Computed values

Task: estimate the PW6B95-D3(BJ)//ωB97X-D3(BJ) result for the gas-phase reaction HfCl4 + Si(NH2)3 → HfCl3 + SiCl(NH2)3 (second reactant: a molecular model of a K centre, which is a threefold Si with an unpaired electron; surface modeled: silicon nitride) (remark: not checked against measurements; the pair has a much lower bound form, so the molecule may stay on the site instead; strong spin-orbit coupling is left out).
Answer: reaction enthalpy at 298 K 3.8 kJ/mol

Task: estimate the r²SCAN+rVV10 result for B3-type Al₀.₆₇Sc₀.₃₃N:Hf with cation-site occupancies of 6.25% Hf and 2.08% compensating vacancies (zero stress, one Al₂₈Sc₁₆Hf₃N₄₈ special quasirandom structure (SQS)).
Answer: mean Bader charge of Al 2.48 e, mean Bader charge of Sc 1.87 e, mean Bader charge of Hf 2.27 e and mean Bader charge of N -2.21 e

Q: What does r²SCAN+rVV10 give for a pseudomorphic Fe film on Au(110) (remark: this method missed its lab check on wetting; two layers have merged into one denser, buckled layer; includes a change of the substrate itself; a form with a torn or sheared substrate is lower)?
A: The energy per atom to add monolayer 2 from the unstrained bulk metal is 0.79 eV.

Task: estimate the ωB97M-V/SMD//B3LYP-D4 result for the first intermediate in the aqueous cleavage of the Si-Si bond of Si(SiH3)(OH)F-SiH3 (a cluster model of silicon) by HF2⁻ (3 further explicit waters, etchant at 1 mol/L, associative path; at this point: adduct).
Answer: Si-Si Wiberg bond order (bond to the leaving group) 0.91, intrinsic atomic orbital charge on the central Si 1.17 e and intrinsic atomic orbital charge on the leaving Si 0.30 e